## Mg on Ga's site near the interface of amorphous SiO<sub>2</sub> on amorphous InGaZnO<sub>4</sub> (model 2), 3.9 Å into the a-InGaZnO<sub>4</sub> from interface 1
TASK results
remark: one site in one model; the same calculation in HSE06 missed its lab check
transition level above valence band of amorphous InGaZnO4 (+1/-1): 0.35 eV

## single W adatom on the Ru_0.75Ni_0.25 top layer of Ru(0001)
r²SCAN+rVV10 results
remark: this method missed its lab check on metal adatoms; the added element's arrangement is assumed
adsorption energy from the free atom (negative if bound): -6.851 eV

## bare Co(0001), reaction HfCl4 → HfCl3* + Cl* (dissociative adsorption), 0.84 nm² cell
r²SCAN+rVV10 results
zero-point correction to the activation barrier (from the adsorbed state): 0.00 eV
zero-point correction to the transition-state energy (relative to the separated reactants): 0.00 eV
zero-point correction to the adsorption energy before reaction: 0.00 eV
zero-point correction to the reaction energy (from the separated reactants to the product): 0.01 eV

## initially bare MgO(100) surface at HBr coverage of 2.8 nm⁻², removal of one surface atom as H2O(g), lateral cell area of 1.41 nm²
rev-vdW-DF2//r²SCAN+rVV10 results
remark: not checked against measurements; a rebuilt layer, which a real surface needn't reach; an upper bound
removal energy (at the easiest site found, with any ligands taken from the surface): 1.83 eV

## W [No. 229], substrate-free layer, 0.46 nm thick, parallel to the (111) plane, 5 monolayers
PBEsol + non-self-consistent spin-orbit coupling on rescaled r²SCAN geometries results
density of states at the Fermi level: 0.627 states/(eV atom)

## SiCl4 adsorbed on Si(111), with one H on each top Si atom, coverage 0.87 per nm², intact
r²SCAN+rVV10 results
deformation energy of the surface: 0.00 eV
deformation energy of the adsorbate: 0.00 eV
interaction energy of the deformed adsorbate and surface: -0.26 eV
nonlocal dispersion term of the adsorption energy: -0.22 eV
zero-point energy change on adsorption: 0.01 eV
highest harmonic wavenumber of the adsorbate: 615 cm-1

## a-InGaZnO<sub>4</sub> (cooling rate 270 K/ps), O atom (of those within 4 Å) whose 1s level changes most at an O vacancy holding one H (charge +1)
HSE06 on r²SCAN geometries results
remark: such values missed their lab check; a learned potential made the glass; some sites include a lasting rearrangement of the glass
size of the quadrupole coupling C_Q of ¹⁷O (mean over the 3 sites where it's bonded to 2 In, 1 Ga and 1 Zn): 2.97 MHz

## isolated neutral Ru–Te diatomic system, lowest-energy electronic solution found
scalar-relativistic r²SCAN results
highest occupied orbital energy (0.35 Å apart): -4.27 eV
highest occupied orbital energy (0.4 Å apart): -4.68 eV
highest occupied orbital energy (0.45 Å apart): -3.97 eV
highest occupied orbital energy (0.5 Å apart): -3.87 eV
highest occupied orbital energy (0.6 Å apart): -3.43 eV
highest occupied orbital energy (0.7 Å apart): -2.88 eV

## (0001)-oriented wurtzite AlN between shorted (111)-oriented gold electrodes, ferroelectric: 8 cation layers, single domain, electrodes: FCC Au strained to the ferroelectric, interfaces: abrupt
r²SCAN+rVV10 results
remark: not checked against measurements; the electrode is strained by up to 6.6%
out-of-plane zero-field polarization of the structure in the film's middle (counted from the layered hexagonal structure): 132.0 μC/cm²
electric displacement field in the film's middle: 129.3 μC/cm²
out-of-plane strain in the film's middle (relative to the bulk at the same in-plane lattice): -0.3 %

## m-HfO<sub>2</sub>, Mg–vacancy defect pair (Mg<sub>Hf</sub>–V<sub>O</sub>), charge +1, spin 1/2, on the O site with 3 Hf at a mean 2.08 Å, about C1 symmetry, nucleus: O with 3 Hf at 2.04 to 2.17 Å, 2.58 Å from the atom with the most spin
r²SCAN on HSE06 geometries results
remark: this charge is never the stable one; the sign means little, as η is near 1
quadrupole coupling eQVzz/h of ¹⁷O: 1.45 MHz

## reaction Ir(acac)(CO)2(g) + 9/4 N2H4(g) → Ir(s) + 4 CO(g) + 2 H2(g) + 9/4 N2(g) + 3 CH4(g), acac: acetylacetonate
ωB97M-V with measured sublimation enthalpies results
remark: this method missed its lab check
reaction enthalpy at 298 K: -1.87 eV

## wurtzite GaN co-doped with Mg (25% of cation sites) and W (8.33% of cation sites), fully relaxed, single Ga<sub>32</sub>Mg<sub>12</sub>W<sub>4</sub>N<sub>48</sub> SQS, single domain
r²SCAN results
remark: not checked against measurements
elastic constant C11: 271 GPa
elastic constant C12: 109 GPa
elastic constant C13: 89 GPa
elastic constant C33: 272 GPa
elastic constant C44: 75 GPa